Calculated properties

[RPBE//rev-vdW-DF2] cyclo[C(CH2)CHCHCHCH] adsorbed on Al/Sc-terminated Al3Sc(111) precovered with 12.1 N per nm², 1.16 nm² cell (remark: the same calculation in rev-vdW-DF2 missed its lab check on clean surfaces; the surface itself rearranges; the layer rearranges into a lower form than its reference; the layer has a lower arrangement that the search missed; may include a further rebuilding of the surface): adsorbate binding energy (negative = attractive) = -1.87 eV, change in adsorption energy relative to the clean surface (positive = weaker binding) = -0.67 eV